Calculated properties

We ran RPBE//rev-vdW-DF2 on H2 adsorbed on Ru(0001) precovered with 2.5 chd per nm² (1.59 nm² cell, chd: 1,3-cyclohexadiene) (remark: the same calculation in rev-vdW-DF2 missed its lab check on clean surfaces; an adsorbed state may be short-lived; it may split as it lands; the clean surface's cell may differ in width) and found that its weakening of adsorption relative to the clean surface (positive if weaker) is 0.29 eV.
We ran r2SCAN+rVV10//rev-vdW-DF2 on O* on Mo(110) with 1.7 pre-adsorbed C6H6* per nm² (slab cell with a surface area of 1.75 nm²) (remark: the same calculation in rev-vdW-DF2 missed its lab check on clean surfaces; the clean surface's cell may differ in width) and found that its weakening of adsorption relative to the clean surface (positive if weaker) is -0.05 eV.